Lithium incorporated on the gallium sublattice complexed with hydrogen in an interstitial position in monoclinic Ga2O3 (4-coordinate Ga site, mean Ga–O bond length 1.84 Å, spin-only moments 1 μB (charge 0) and 0 μB (charge -1)) was studied in HISS (remark: such values missed their lab check), where its Eem^vert (e⁻ capture, initial q = 0) equals 1.94 eV and its E_abs for electron photoemission to the conduction band from q = -1 (vertical) equals 4.81 eV.
Within r2SCAN with semicore states, an O atom (bonded to 2 Ga at 1.80 to 1.81 Å) in amorphous In-Ga-Zn oxide (In:Ga:Zn = 2:3:1) (defect-free, quenched sample 5) (remark: such values missed their lab check; a learned potential made the glass) is found to have a nuclear quadrupole coupling constant C_Q of ¹⁷O of -4.82 MHz.
oxygen vacancy near the GeO2/Ge(111) interface (d = 1.4 Å from interface 1 into a-GeO2, local coordination 2 × Ge) was studied in HISS (remark: one site in one model; one charge is only metastable; the same calculation in HSE06 missed its lab check), where its E(+2/0) − EV, with EV of Ge equals -0.74 eV.
Si2Cl6(ads) → SiCl2SiCl3(ads) + Cl(ads) on Si-terminated CoSi2(111), acac-precovered at 3.4 nm⁻² (1.49 nm² cell, acac: acetylacetonate) was studied in optB88-vdW//rev-vdW-DF2 (remark: the same calculation in rev-vdW-DF2 missed its lab check on clean surfaces' barriers; the surface itself rearranges; the layer rearranges into a lower form than its reference; the layer has a lower arrangement that the search missed; counts from the reactant's rearranged layer; the top may be too high, as its layer is in a higher form than the reactant's; the barrier may be too low, as DFT didn't follow the whole path), where its forward activation barrier from the adsorbed reactant equals 0.54 eV.
Within HSE06, rhodium in an interstitial position in β-Si3N4 (charge +1, spin 1, about S6 symmetry, nucleus: Si with 4 N at 1.72 to 1.76 Å, 3.47 Å from the atom with the most spin, mean of 6 alike) (remark: the isotropic part lacks core polarization) is found to have a ²⁹Si A-tensor principal component of least magnitude of 1.00 MHz, an intermediate-magnitude principal value of the ²⁹Si hyperfine tensor of 1.82 MHz and a ²⁹Si principal hyperfine coupling constant of largest magnitude of 2.05 MHz.
the reaction SiH4* + Br* → SiH3* + HBr* on Si-terminated Mo3Si(110) precovered with 7.4 Br per nm² (1.35 nm² cell) was studied in RPBE//rev-vdW-DF2 (remark: the layer rearranges into a higher form than its reference, and a lower one may exist; an adsorbed state may be short-lived; the barrier may be too high, as the path starts above the reactants' lowest state; only an estimate, as no saddle converged), where its activation barrier for the back reaction starting from separately adsorbed products equals 3.55 eV.
Within LAK on r2SCAN geometries, an In atom (bonded to 6 O at 2.05 to 2.47 Å) in amorphous In-Zn-O with In:Zn = 1:3 (no defects, quench #5) (remark: such values missed their lab check, which had only other elements; a learned potential made the glass) is found to have a ¹¹⁵In quadrupolar coupling constant C_Q of -347 MHz.
Within RPBE, S segregant at the Ta-terminated Ir(111)/WC-type TaN(0001) coincidence interface (one solute per 1.02 nm² of interface, lattice-matched at 16:13 surface cells with a 13.9° twist, mismatch strain of 2.7% and 2.7% taken up by TaN) (remark: not checked against measurements; an idealized interface, with no sites tried inside the TaN) is found to have a lowest segregation energy, referenced to a substitutional site in bulk Ir (negative values favour segregation) of -1.15 eV.
A Br atom (bonded to Si of the surface; one of 2 alike) of reacted Br2 (split into 2 × Br (on Si)) on (OH + H)/Si(100)-(2×1) (one pair per dimer, all OH on one side of the row) (coverage 0.85 × 10¹⁴ cm⁻²) was studied in HSE06 ΔSCF on r2SCAN+rVV10 geometries (remark: its lab check passed, but had no case like this; the surface is metastable, as it has a lower form; other products may be lower), where its EB(Br 3d5/2) (adsorbate-free surface E_vac = 0, calibrated to one experimental line) equals 73.98 eV.
The reaction Hf* + 4 F* + en(g) → Hf vacancy + HfF4(en)(g) (en = ethylenediamine) at a top Hf atom (originally bonded to 6 F) on (100) HfF4 (in-plane supercell area: 1.52 nm2) was studied in ωB97M-V//r2SCAN+rVV10 (remark: not checked against measurements), where its energy change of the overall reaction per etched atom equals 1.65 eV.
A C atom (in a molecule with no bond to the surface; bonded to 2 H, O and C; one of 3 alike) of intact adsorbed (3-aminopropyl)triethoxysilane on hydroxylated alpha-phase Al2O3 (0001) with 15.3 × 10¹⁴ bridging OH groups per cm² (coverage 0.73 × 10¹⁴ cm⁻²) was studied in HSE06 ΔSCF on r2SCAN+rVV10 geometries (remark: not checked against measurements), where its core-level C 1s binding-energy shift (relative to C bonded to 2 H, O and C in gaseous APTES) equals -0.49 eV.
Within HSE06, interstitial Ar in FeSi-type RuSi (P213) (remark: a lower state may be missing; the carriers may be the host's own; a further charge may be stable; this method missed its lab check) is found to have a minimum stable charge state of 0.00 e.
Within r2SCAN on HSE06 geometries, titanium incorporated on the hafnium sublattice complexed with hydrogen in an interstitial position in HfO2 (Pca21) (charge -2, spin 1/2, about C1 symmetry, nucleus: H with 3 Hf at 1.95 to 2.54 Å and 2 O at 2.12 to 2.14 Å, part of the defect, 2.62 Å from the atom with the most spin) (remark: the electron may be partly the host's own) is found to have a ¹H isotropic hyperfine coupling constant of -1.58 MHz, a ¹H dipolar hyperfine coupling T (A∥ = a_iso + 2T) of 4.80 MHz and a spin density integrated over the atom's Voronoi cell of 0.008 electrons.
Within PBEsol on HSE06 geometries, zirconium incorporated on the yttrium sublattice in C-type Y2O3 (charge 0, spin 1/2, on the Y site with 6 O at a mean 2.28 Å, about C3 symmetry, nucleus: Y with 6 O at 2.25 to 2.32 Å, 3.5 Å from the atom with the most spin, mean of 3 alike) is found to have a spin density integrated over the atom's Voronoi cell of 0.002 electrons.
Within r2SCAN+rVV10 on rev-vdW-DF2 geometries, an ordered monolayer of the carboxylic acid C11H5F17O2 (R-COOH → RCOO* + ½ H2, R = 1H,1H,2H,2H-perfluorodecyl) on adsorbate-free θ-phase TaN(0001) with Ta as the top layer (molecular coverage 3.36 nm⁻², 1 per periodic cell) (remark: not checked against measurements) is found to have a work function of the bare surface of 5.24 eV.
Cr on C's site in C (Fd-3m) (charge 0, spin 1, about Td symmetry, nucleus: C with 4 C at 1.54 to 1.56 Å, 2.96 Å from the atom with the most spin, mean of 12 alike) was studied in r2SCAN on HSE06 geometries, where its spin density integrated over the atom's Voronoi cell equals -0.001 electrons.